| Compound | Symmetry | Method | Density ρ [g cm⁻³] | Mean NN distance [Å] | Lattice parameter a [Å] | Length of lattice vector b [Å] | Lattice constant c [Å] | Angle β between the conventional lattice vectors a and c [°] |
|---|---|---|---|---|---|---|---|---|
| BaSb₂ | P2₁/m, #11 | r²SCAN | 5.824 | 3.129 | 5.210 | 4.422 | 9.609 | 101.2 |